[DFT (r2SCAN)] CuBe31O32 (space group Fmm2): atomic volume = 7.2 Å³/atom
[DFT (r2SCAN)] Fe48CuSn15 (space group Fmm2): largest atom-resolved magnetic moment = 2.83 μ_B, spontaneous magnetization = 1.65 T, Fermi-level spin polarization magnitude = 19 %, ferromagnetic stabilization energy relative to the lowest competing magnetic order = 35 meV per magnetic atom
[DFT (r2SCAN)] Sm2Cd7 (space group P-3m1) (remark: 4f moments left out): magnetization M = 0.00 μB/atom
[DFT (r2SCAN)] La3Pt4Zn7 (space group C2/m): theoretical band gap = 0.00 eV